Within r2SCAN meta-GGA, V2MnRu (Fm-3m) is found to have an interband ε2 (3 eV) of 19 and an interband ε2 (5 eV) of 10.

Sr3Zn3Si (C2/m) was studied in r2SCAN meta-GGA, where its calculated band gap equals 0.0 eV.

HfPd2Zn (Pmmn) was studied in r2SCAN meta-GGA, where its plasma frequency equals 4.41 eV, its rms Fermi velocity equals 4.97 ×10⁵ m/s, its resistivity times mean free path equals 14.2 ×10⁻¹⁶ Ω m², its lowest plasma frequency equals 4.09 eV, its highest plasma frequency equals 4.61 eV and its resistivity times mean free path along best axis equals 13.9 ×10⁻¹⁶ Ω m².

Within r2SCAN+rVV10, KMnAuS2 (Cmme) is found to have an energy above hull of 0.0 meV/atom, a cohesive energy of 3.84 eV/atom, a density of 5.17 g/cm³ and a formation energy with spin-orbit coupling of -0.968 eV/atom.

Within r2SCAN meta-GGA, BaZnOS (P3m1) is found to have an energy above hull of 92 meV/atom, a cohesive energy of 4.29 eV/atom and a density of 4.86 g/cm³.

Ba2PdPt4In3 (P-4m2) was studied in r2SCAN meta-GGA, where its mean Bader basin volume (Ba) equals 25.4 Å³, its mean Bader basin volume (Pd) equals 21.0 Å³, its mean Bader basin volume (Pt) equals 26.5 Å³ and its mean Bader basin volume (In) equals 19.3 Å³.

Sc2Pd3Si (P6_3/mmc) was studied in r2SCAN meta-GGA, where its mean Bader basin volume (Sc) equals 11.4 Å³, its mean Bader basin volume (Pd) equals 20.0 Å³ and its mean Bader basin volume (Si) equals 15.7 Å³.

TiRh2Zn (P4/mmm) was studied in r2SCAN meta-GGA, where its electrons per atom (filled shells, Ti 3d) equals 2.8, its band centre from the Fermi level (filled shells, Ti 3d) equals -3.05 eV, its electrons per atom (filled shells, Rh 4d) equals 8.5, its band centre from the Fermi level (filled shells, Rh 4d) equals -3.12 eV, its electrons per atom (filled shells, Zn 3d) equals 9.9 and its band centre from the Fermi level (filled shells, Zn 3d) equals -7.37 eV.

VMoNi4 (C2/m) was studied in r2SCAN meta-GGA (remark: metallic, and in good metals electrons carry most of the heat), where its bulk over shear modulus equals 2.42, its longitudinal sound speed equals 6.46 km/s, its transverse sound speed equals 3.33 km/s, its mean sound speed equals 3.73 km/s, its Debye temperature equals 491 K and its minimum lattice thermal conductivity equals 1.4 W/(m K).

ordered WTe0.5Se1.5 (Pm) was studied in r2SCAN+rVV10, where its shear modulus equals 27.7 GPa, its Young's modulus equals 69.1 GPa, its Poisson ratio equals 0.25, its density equals 8.87 g/cm³, its hydrostatic bulk modulus equals 28.6 GPa and its universal anisotropy index equals 7.9.

Within r2SCAN meta-GGA, FePd12Ag3 (P4/mmm) is found to have a mean Bader charge (Fe) of 0.88 e, a mean Bader charge (Pd) of -0.11 e and a mean Bader charge (Ag) of 0.16 e.

Within r2SCAN meta-GGA, LaMg4Pt2 (P4_2/mnm) is found to have a reflectance (450 nm) of 58 %, a reflectance (550 nm) of 62 %, a reflectance (633 nm) of 63 % and a reflectance (650 nm) of 64 %.